Computed values

| crystal | space group | system | method | remark | result | measured |
|---|---|---|---|---|---|---|
| LiH3Se2O6 | P1 | neutral H vacancy (site 2 of 3), 72-atom cell | DD-r²SCANH | doubtful | computed widest gap near the Fermi level 4.001 eV | undoped LiH3Se2O6 (Pc): optical gap 4.9 eV (single crystal, 293 K, optical absorption edge) |
| SbAsP$_6$ | Pm | - | HSE06+D3(BJ) | - | computed band gap 0.00 eV | - |
| Y$_3$NiGa$_3$Sn$_2$ | P31m | neutral vacant Sn site (VSn), 27-atom cell, from the pure elements | optPBE-vdW | doubtful: it includes the strain energy of another functional's geometry | formation energy 1.25 eV | - |
| (100) In$_4$AlSb$_5$ surface | I$\bar{4}$m2 | 9.1 Å film | BEEF-vdW | - | ionization potential 4.81 eV | - |
| MgRh$_2$ | Fd$\bar{3}$m | Ca substituting for Mg (CaMg), 1 in 8 | DFT-HSE06 | - | substitution energy -0.39 eV | - |
| Be$_6$NiO$_8$ | Fm$\bar{3}$m | - | MACE-MPA-0+D3(BJ) (machine-learned potential) | - | volume 6.7 Å³ per atom | - |
| Gd2Nb2PO7 | P1 | middle pair | DFT-r2SCAN | doubtful: it includes the strain energy of another functional's geometry | interaction energy of the pair (negative for attraction) -3.676 eV | - |
| Ir$_3$RhSn$_2$ | Pmn2$_1$ | - | DFT-PBEsol | - | bulk modulus 237 GPa | - |
| Ca2PbBr6 | C2/m | sheet, 1 layer | HISS+SOC | - | ionization potential 7.99 eV | - |
| Rh2CoSn | I4/mmm | (100) surface, 6.0 Å film | DFT-PBEsol | - | computed band gap 0.00 eV | - |
| (10$\bar{1}$0) KTl surface | P6$_3$/mmc | 13.9 Å film | DFT-r2SCAN | - | mean distance to the nearest neighbour 3.397 Å; distance between the film's outermost nuclei 12.65 Å; shortest distance between two atoms 3.095 Å | - |
| AgAuGa$_2$Se$_4$ | I$\bar{4}$ | Sn substituting for Ga (SnGa) (site 2 of 2), 25% Sn | DFT-PBEsol | - | lattice constant a 5.919 Å; lattice constant c 11.55 Å; mean distance from the doped site to its 4 nearest neighbours 2.694 Å; change in volume per atom 4.457 % | - |
| SrYAu$_2$Zn$_2$ | C2/m | - | SOGGA11 | - | volume 24.5 Å³ per atom | - |
| (10$\bar{1}$0) MgPb$_3$S$_4$ surface | R$\bar{3}$m | 3.5 Å film | DFT-HSE06 | - | electron affinity 3.83 eV | - |
| Ta$_2$CSb$_2$ | R$\bar{3}$m | two-dimensional (2D) nanosheet, 3 layers | optB88-vdW | doubtful | work function 4.53 eV | - |
| V$_2$CrRh$_5$ | Amm2 | - | optB86b-vdW | not the ground state; doubtful: it includes the strain energy of another functional's geometry | energy of mixing from Cr3Rh5 and V3Rh5 in the Amm2 structure -40.03 meV/atom | - |
| Ti$_2$FeAl$_3$ | P6$_3$/mmc | - | DFT-r2SCAN | - | density of states within about 0.4 eV of the Fermi level 0.758 states/eV per atom; spin polarisation near the Fermi level -0.49 %; largest spin moment on one atom 1.957 μB | - |
| Nb4InTe4Se4 | F-43m | - | BEEF-vdW | doubtful: it includes the strain energy of another functional's geometry | formation energy -0.59 eV per atom | - |
| ScMo$_5$ | Cmmm | neutral vacant Sc site (VSc), 36-atom cell, Sc-rich | DFT-HSE06 | doubtful: it includes the strain energy of another functional's geometry | formation energy 4.09 eV | - |
| (10$\bar{1}$1) Fe$_3$AlGe surface | R$\bar{3}$m | 8.4 Å film | DFT-r2SCAN | - | density of states within about 0.2 eV of the Fermi level 0.604 states/eV per atom; spin polarisation near the Fermi level -24.49 %; largest spin moment on one atom 2.732 μB | - |
| Li$_2$Sn$_3$PbCl$_{10}$ | P1 | - | MACE-MPA-0 (machine-learned potential) | - | shear modulus (Hill average) 4.26 GPa; Young's modulus (Hill average) 11.06 GPa; highest zone-centre vibration of the computed cell 308.7 cm⁻¹; Poisson's ratio (Hill average) 0.299; longitudinal speed of sound in a polycrystal 2.158 km/s; transverse speed of sound in a polycrystal 1.155 km/s | - |
| Sr3SbBr3 | Pm-3m | - | PBEsol+SOC | - | computed widest gap near the Fermi level 1.324 eV; computed gap between filled and empty levels 1.324 eV | - |
| tau-Co$_{20}$Al$_3$B$_6$ | - | - | DFT-r2SCAN | - | lattice constant a 10.40 Å | - |
| UMoB4 | Cmmm | - | DFT (LDA) | doubtful | net magnetic moment 0.00 μB per atom | - |